First-principles data

solid Ru(C5Me5)(C6H5BN) (C6H5BN has SMILES N#CB1C=CC=C[CH-]1), molecular crystal, space group P21/c, 4 formula units per primitive cell
functional: r2SCAN+rVV10//rev-vdW-DF2
remark: the same calculation in rev-vdW-DF2 missed its lab check on differences between like compounds
static-lattice sublimation energy: 136.1 kJ/mol
sublimation enthalpy at 298 K, estimated as the static lattice energy magnitude minus 2RT: 131.1 kJ/mol

1/2 Mo₂(O₂CCF₃)₄(s) → MoC₄F₆O₄(g), molecular crystal, sp. gr. P1̄, Z(primitive) = 1
functional: r2SCAN-D4//rev-vdW-DF2
remark: the same calculation in rev-vdW-DF2 missed its lab check on differences between like compounds
static-lattice sublimation energy: 353.5 kJ/mol
ΔH_sub(298 K): 345.6 kJ/mol

solid Ca(tmeda)(C2H12B2N)2 (C2H12B2N has SMILES [BH3-][N+]([BH3-])(C)C), P21/c phase, molecular solid, 4 formula units in each primitive cell
functional: rev-vdW-DF2
remark: this method missed its lab check on differences between like compounds; this functional's sublimation energies depend on the pseudopotentials
static-lattice sublimation energy: 132.0 kJ/mol
sublimation enthalpy at 298 K, estimated as the static lattice energy magnitude minus 2RT: 127.0 kJ/mol
energy cost of breaking up the lattice into free molecules without geometry relaxation: 137.0 kJ/mol
ΔE_intra (crystal conformation → relaxed gas-phase conformation): -5.0 kJ/mol

solid Al(iPr-guan)2Cl, P21/c phase, molecular solid, 4 formula units in each primitive cell
functional: PBE0-D4//rev-vdW-DF2
remark: the same calculation in rev-vdW-DF2 missed its lab check on differences between like compounds
static-lattice sublimation energy: 119.1 kJ/mol
sublimation enthalpy at 298 K, estimated as the static lattice energy magnitude minus 2RT: 114.1 kJ/mol
D4 dispersion contribution to the static sublimation energy: 131.0 kJ/mol

solid Zn(tmeda)Cl2, P21/c phase, molecular solid, 4 formula units in each primitive cell
functional: PBE0-D4//rev-vdW-DF2
remark: the same calculation in rev-vdW-DF2 missed its lab check on differences between like compounds
static-lattice sublimation energy: 119.2 kJ/mol
ΔH_sub(298 K): 113.4 kJ/mol
D4 dispersion contribution to the static sublimation energy: 78.1 kJ/mol

solid Co(C6H12N3S2)3 (C6H12N3S2 has SMILES CN(C)C(=S)N=C([S-])N(C)C), molecular crystal, space group Pca21, 4 formula units per primitive cell
functional: PBE0-D4//rev-vdW-DF2
remark: the same calculation in rev-vdW-DF2 missed its lab check on differences between like compounds
static-lattice sublimation energy: 207.7 kJ/mol
ΔH_sub(298 K): 200.6 kJ/mol
D4 dispersion contribution to the static sublimation energy: 203.8 kJ/mol

the sublimation 1/2 Mg2(dmamp)2(acac)2(s) → MgC11H21NO3(g), molecular crystal, space group P-1, 1 formula unit per primitive cell
functional: r2SCAN-D4//rev-vdW-DF2
remark: the same calculation in rev-vdW-DF2 missed its lab check on differences between like compounds
static-lattice sublimation energy: 190.3 kJ/mol
ΔH_sub(298 K): 184.6 kJ/mol

solid Ga(dmae)2Cl, molecular crystal, space group Pna21, 4 formula units per primitive cell, an ordered model of a disordered crystal
functional: PBE0-D4//rev-vdW-DF2
remark: the same calculation in rev-vdW-DF2 missed its lab check on differences between like compounds
static-lattice sublimation energy: 98.6 kJ/mol
ΔH_sub(298 K): 93.1 kJ/mol
D4 dispersion contribution to the static sublimation energy: 92.6 kJ/mol

solid Zn(C7H9N)2(C5H9OS)2 (C7H9N has SMILES Cc1cncc(C)c1, C5H9OS has SMILES CC(C)(C)C(=O)[S-]), ordered representation of a disordered molecular crystal, in space group P1̄, primitive cell containing 2 formula units
functional: r2SCAN-D4//rev-vdW-DF2
remark: the same calculation in rev-vdW-DF2 missed its lab check on differences between like compounds
static-lattice sublimation energy: 175.9 kJ/mol
sublimation enthalpy at 298 K, estimated as the static lattice energy magnitude minus 2RT: 171.0 kJ/mol
D4 dispersion contribution to the static sublimation energy: 109.2 kJ/mol

solid Al(C11H22N3Si2)(Me)2 (C11H22N3Si2 has SMILES C[Si](C)(C)[N-]c1cccc(N[Si](C)(C)C)n1), P21/c phase, molecular solid, 4 formula units in each primitive cell
functional: rev-vdW-DF2
remark: this method missed its lab check on differences between like compounds; this functional's sublimation energies depend on the pseudopotentials
static-lattice sublimation energy: 119.7 kJ/mol
sublimation enthalpy at 298 K, estimated as the static lattice energy magnitude minus 2RT: 114.8 kJ/mol
energy cost of breaking up the lattice into free molecules without geometry relaxation: 125.7 kJ/mol
ΔE_intra (crystal conformation → relaxed gas-phase conformation): -5.9 kJ/mol

sublimation Zr2(C8H13O3)2(OiPr)6(s) → Zr2(C8H13O3)2(OiPr)6(g) (C8H13O3 has SMILES CC([O-])=CC(=O)OC(C)(C)C), P1̄ phase, molecular solid, 2 formula units in each primitive cell
functional: r2SCAN-D4//rev-vdW-DF2
remark: the same calculation in rev-vdW-DF2 missed its lab check on differences between like compounds
static-lattice sublimation energy: 158.2 kJ/mol
ΔH_sub(298 K): 155.2 kJ/mol
D4 dispersion contribution to the static sublimation energy: 116.7 kJ/mol

solid Sn(tBu)Cl3, P21/m phase, molecular solid, 2 formula units in each primitive cell
functional: PBE0-D4//rev-vdW-DF2
remark: the same calculation in rev-vdW-DF2 missed its lab check on differences between like compounds
static-lattice sublimation energy: 78.7 kJ/mol
ΔH_sub(298 K): 74.3 kJ/mol
D4 dispersion contribution to the static sublimation energy: 78.9 kJ/mol

solid C8H22Cl2N2Si3 (SMILES C[Si](C)(C)N1CCN([Si](C)(C)C)[Si]1(Cl)Cl), molecular crystal, space group Pbcn, 4 formula units per primitive cell
functional: r2SCAN+rVV10//rev-vdW-DF2
remark: the same calculation in rev-vdW-DF2 missed its lab check on differences between like compounds
static-lattice sublimation energy: 107.1 kJ/mol
sublimation enthalpy at 298 K, estimated as the static lattice energy magnitude minus 2RT: 102.1 kJ/mol

sublimation In(C4H7)3(s) → In(C4H7)3(g) (C4H7 has SMILES C=C([CH2-])C), crystallizing as chains in P21/c, with Z = 4 for the primitive cell
functional: rev-vdW-DF2
remark: this method missed its lab check on differences between like compounds; this functional's sublimation energies depend on the pseudopotentials
static-lattice sublimation energy: 147.6 kJ/mol
sublimation enthalpy at 298 K, estimated as the static lattice energy magnitude minus 2RT: 142.7 kJ/mol

solid Ir(C5H6ClO2)3 (C5H6ClO2 has SMILES CC(=O)C(Cl)=C(C)[O-]), molecular solid, C2/c, 2 f.u. per primitive cell, assumed isostructural with the iron analogue
functional: rev-vdW-DF2
remark: this method missed its lab check on differences between like compounds; this functional's sublimation energies depend on the pseudopotentials
static-lattice sublimation energy: 147.8 kJ/mol
sublimation enthalpy at 298 K, estimated as the static lattice energy magnitude minus 2RT: 142.8 kJ/mol
energy cost of breaking up the lattice into free molecules without geometry relaxation: 159.0 kJ/mol
ΔE_intra (crystal conformation → relaxed gas-phase conformation): -11.2 kJ/mol

solid Ti(C18H15As)Cl4 (C18H15As has SMILES c1ccc([As](c2ccccc2)c2ccccc2)cc1), molecular crystal, space group P21/c, 4 formula units per primitive cell
functional: r2SCAN+rVV10//rev-vdW-DF2
remark: the same calculation in rev-vdW-DF2 missed its lab check on differences between like compounds
static-lattice sublimation energy: 153.7 kJ/mol
sublimation enthalpy at 298 K, estimated as the static lattice energy magnitude minus 2RT: 148.8 kJ/mol